Crystal; Space group; Functional; Remark; Result
BiCs₄Pr₃S₈; R-3m; HSE06; 4f levels left out; computed SOC-corrected band gap 2.88 eV
B₂Ba₂O₆Zn; R-3m; r2SCAN; -; "hole effective mass in the ab plane 1.2 m0; effective hole mass along the crystallographic c axis 6.8 m0"